First-principles data

Crystal, Case, Theory, Remark, Result
a-In-Zn-O (cation ratio In:Zn = 2:1), "In atom (bonded to 5 O; 2.80 Å from the defect) at two interstitial H from a split H2 (charge 0; as one H on metal and a hydroxyl; the metals nearest to either H are Zn at 1.7 Å, In at 2.1 Å, In at 2.6 Å, In at 2.8 Å and In at 2.9 Å)", LAK on r2SCAN geometries, "such values missed their lab check, which had only other elements; a learned potential made the glass", ¹¹⁵In quadrupole coupling C_Q (eQV_zz/h) 161 MHz
a-In-Zn-O (cation ratio In:Zn = 5:1), "In atom (bonded to 5 O at 2.05 to 2.42 Å), quenched, defect-free, sample ID 7", LAK on r2SCAN geometries, "such values missed their lab check, which had only other elements; a learned potential made the glass", ¹¹⁵In quadrupole coupling C_Q (eQV_zz/h) -230 MHz
amorphous In-Ga oxide (In:Ga = 1:2), "In atom (bonded to 5 O; 3.91 Å from the defect) at an O vacancy holding one H (charge +1; as H on metal; the missing O was bonded to 1 In and 2 Ga; nearest metals Ga at 1.7 Å, In at 2.0 Å, Ga at 2.6 Å, Ga at 3.3 Å and In at 3.4 Å)", DFT-r2SCAN, "such values missed their lab check, which had only other elements; a learned potential made the glass", ¹¹⁵In quadrupole coupling C_Q (eQV_zz/h) -111 MHz; electric-field-gradient (EFG) asymmetry η 0.81
amorphous In₂O₃, "In atom (bonded to 6 O; 3.68 Å from the defect) at an O vacancy with one H 2.1 Å away (charge -1; as H on metal; the missing O was bonded to 3 In; the metals nearest to the vacant site are In at 1.6 Å, In at 1.8 Å, In at 2.1 Å, In at 3.6 Å and In at 3.8 Å)", DFT-r2SCAN, "such values missed their lab check, which had only other elements; a learned potential made the glass; it may ionize in a larger cell; metals trap two of the electrons, and in HSE06 such forms are almost never as stable as charge +1", ¹¹⁵In quadrupole coupling C_Q (eQV_zz/h) 160 MHz; electric-field-gradient (EFG) asymmetry η 0.81
amorphous In-Zn oxide (In:Zn = 1:1), "In atom (bonded to 5 O at 2.10 to 2.27 Å), defect-free, quenched sample 7", LAK on r2SCAN geometries, "such values missed their lab check, which had only other elements; a learned potential made the glass", ¹¹⁵In quadrupole coupling C_Q (eQV_zz/h) -196 MHz
a-In-Ga-O (cation ratio In:Ga = 2:1), "In atom (bonded to 6 O; 3.90 Å from the defect) at an O vacancy (charge 0; the missing O was bonded to 1 In and 2 Ga; nearest metals Ga at 1.5 Å, In at 2.1 Å, Ga at 2.1 Å, In at 3.0 Å and In at 3.5 Å)", DFT-r2SCAN, "such values missed their lab check, which had only other elements; a learned potential made the glass", ¹¹⁵In quadrupole coupling C_Q (eQV_zz/h) -121 MHz; electric-field-gradient (EFG) asymmetry η 0.30